DFT results

Formula & Space group & Functional & Net moment [μB per atom] \\
\hline
MgCN2 & I-4m2 & DFT-r2SCAN & 0.0 \\
LuOI & P4/nmm & optB86b-vdW & 0.0 \\
TaBr2F2 & Immm & rev-vdW-DF2 & 0.0 \\
BaPbLuTaO$_{6}$ & R3 & DFT-r2SCAN & 0.0 \\
Rb$_{2}$CdO$_{2}$ & Pbcn & DFT-r2SCAN & 0.0 \\
WCoP$_{2}$ & P6$_{3}$/mmc & DFT-r2SCAN & 0.0 \\
TiSnO$_{4}$ & I4$_{1}$md & DFT-r2SCAN & 0.0 \\
MgAl2Te4 & I-4 & r2SCAN+rVV10 & 0.0 \\
SrIrB & Cmce & DFT-r2SCAN & 0.0 \\
BaGe$_{2}$Cl$_{6}$ & P$\bar{3}$ & r2SCAN+rVV10 & 0.0 \\
Tl2Se & P31m & r2SCAN+rVV10 & 0.0 \\
Ti$_{4}$N$_{5}$ & I4/m & DFT-PBEsol & 0.0 \\